Calculations on ordered Au2As2.5P0.5 (Cm, #8) with PBEsol yield a mixing energy relative to Au2P3 and Au2As3 in the C2/m structure of 36.56 meV per atom.
With SCAN, we obtain for ordered Au2As0.5P2.5 (Cm, #8) (remark: doubtful: it includes the strain energy of another functional's geometry) a mixing energy relative to Au2P3 and Au2As3 in the C2/m structure of -12.42 meV per atom.